According to DFT-HSE06, trigonal Ga35VN36 [P3m1, trigonal] has a calculated bandgap of 2.2 eV.
According to G0W0@r2SCAN, Mg2ZnO3 [Cmc21] (atoms: as cut) has a calculated fundamental band gap from G₀W₀ of 5.35 eV.
According to DFT-r2SCAN, the (11-20) surface of NbCoRu [P63/mmc] has a surface formation energy of 2.6 J/m^2.
At the r2SCAN+rVV10 level, a neutral In vacancy in In2GeSe [I-42d] (In-rich) shows an E_f of 2.3 eV.